## tetragonal WSi2 in I4/mmm, neutral H interstitial, under -2.4% of biaxial strain in the (001) plane, 27-atom cell, W-rich
PBE results
ΔEf: 1.80 eV

## SiGe in R3m, Mn substituting for Si (next to 1 Ge and 3 Si), under +2.4% of biaxial strain in the (0001) plane ({111} on the underlying cubic axes), 25% Mn
r2SCAN results
total spin magnetic moment of the cell: 3 μB
largest on-site spin moment: 3.562 μB